Σ5 (310)[001] symmetric tilt coincidence-site-lattice boundary in CsCl-type RuAl with Cl occupying the Ru site, substituting for Ru 3.6 Å from the boundary plane, one solute atom per 0.84 nm² | r2SCAN (remark: not checked against measurements) | segregation energy from substitutional solution in the RuAl bulk (negative when the solute is bound) -0.11 eV